Calculations on SrFe₃C₄O₁₂ (space group R3) with r²SCAN+U yield a Sr-site V_zz of -3.58 ×10²¹ V/m², an EFG asymmetry parameter η at the Sr site of 0.00, an unsigned quadrupole coupling constant (QCC) of Sr of 26.4 MHz, a position of the highest-frequency peak in the strontium NQR spectrum of 4.39 MHz, a Fe-site V_zz of 19.5 ×10²¹ V/m² and an EFG asymmetry parameter η at the Fe site of 0.11.
With r2SCAN, we obtain for RhSrGe (space group P2₁3) a Ge-site V_zz of 11.3 ×10²¹ V/m², an EFG asymmetry parameter η at the Ge site of 0.00, an unsigned quadrupole coupling constant (QCC) of Ge of 53.3 MHz and a position of the highest-frequency peak in the germanium NQR spectrum of 8.89 MHz.
With r²SCAN+rVV10, we obtain for orthorhombic NiTa₂Se₅ a Ni-site V_zz of -2.75 ×10²¹ V/m², an EFG asymmetry parameter η at the Ni site of 0.75, an unsigned quadrupole coupling constant (QCC) of Ni of 10.8 MHz, a position of the highest-frequency peak in the nickel NQR spectrum of 5.86 MHz, a Ta-site V_zz of -8.19 ×10²¹ V/m² and an EFG asymmetry parameter η at the Ta site of 0.52.
Calculations on BeFr₂Te₂ (space group Ibam) with r²SCAN+rVV10 yield a Fr-site V_zz of -10.9 ×10²¹ V/m², an EFG asymmetry parameter η at the Fr site of 0.61, a Be-site V_zz of -0.056 ×10²¹ V/m², an EFG asymmetry parameter η at the Be site of 0.85, an unsigned quadrupole coupling constant (QCC) of Be of 0.071 MHz and a position of the highest-frequency peak in the beryllium NQR spectrum of 0.040 MHz.
With r2SCAN, we obtain for V3CSb (space group Cmcm) a C-site V_zz of -0.26 ×10²¹ V/m², an EFG asymmetry parameter η at the C site of 0.31, a Sb-site V_zz of 18.1 ×10²¹ V/m², an EFG asymmetry parameter η at the Sb site of 0.46, an unsigned quadrupole coupling constant (QCC) of Sb of 237 MHz and a position of the highest-frequency peak in the antimony NQR spectrum of 68.5 MHz.
With r2SCAN, we obtain for Al₇Cu₂Y₂La (space group R-3m) a La-site V_zz of 6.10 ×10²¹ V/m², an EFG asymmetry parameter η at the La site of 0.00, an unsigned quadrupole coupling constant (QCC) of La of 30.4 MHz, a position of the highest-frequency peak in the lanthanum NQR spectrum of 6.51 MHz, an Y-site V_zz of 0.61 ×10²¹ V/m² and an EFG asymmetry parameter η at the Y site of 0.00.
With r2SCAN, we obtain for Pd₈YP₂ (space group C2/m) an Y-site V_zz of 2.62 ×10²¹ V/m², an EFG asymmetry parameter η at the Y site of 0.75, a P-site V_zz of -2.89 ×10²¹ V/m² and an EFG asymmetry parameter η at the P site of 0.67.
Calculations on Sc₂Ag₃YSe₆ (space group C2/m) with r2SCAN yield an Y-site V_zz of 2.11 ×10²¹ V/m², an EFG asymmetry parameter η at the Y site of 0.22, a Sc-site V_zz of 0.24 ×10²¹ V/m², an EFG asymmetry parameter η at the Sc site of 0.59, an unsigned quadrupole coupling constant (QCC) of Sc of 1.28 MHz and a position of the highest-frequency peak in the scandium NQR spectrum of 0.265 MHz.
With r²SCAN+rVV10, we obtain for Cr₂Tl₂GeTe₆ (space group C2/m) a Tl-site V_zz of -6.97 ×10²¹ V/m², an EFG asymmetry parameter η at the Tl site of 0.10, a Cr-site V_zz of 0.97 ×10²¹ V/m², an EFG asymmetry parameter η at the Cr site of 0.53, an unsigned quadrupole coupling constant (QCC) of Cr of 3.50 MHz and a position of the highest-frequency peak in the chromium NQR spectrum of 1.83 MHz.
Calculations on Am₂Se₂S (space group Cmcm) with r²SCAN+rVV10 yield a Se-site V_zz of 3.17 ×10²¹ V/m², an EFG asymmetry parameter η at the Se site of 0.37, a S-site V_zz of 1.28 ×10²¹ V/m², an EFG asymmetry parameter η at the S site of 0.81, an unsigned quadrupole coupling constant (QCC) of S of 2.14 MHz and a position of the highest-frequency peak in the sulfur NQR spectrum of 1.18 MHz.
With r²SCAN+rVV10, we obtain for La₃P₂ (space group R-3m) a P-site V_zz of 0.41 ×10²¹ V/m² and an EFG asymmetry parameter η at the P site of 0.00.
Calculations on Mg6PdZn (space group I4/mmm) with r2SCAN yield a Pd-site V_zz of 0.46 ×10²¹ V/m², an EFG asymmetry parameter η at the Pd site of 0.00, an unsigned quadrupole coupling constant (QCC) of Pd of 7.38 MHz, a position of the highest-frequency peak in the palladium NQR spectrum of 2.21 MHz, a Zn-site V_zz of 1.19 ×10²¹ V/m² and an EFG asymmetry parameter η at the Zn site of 0.00.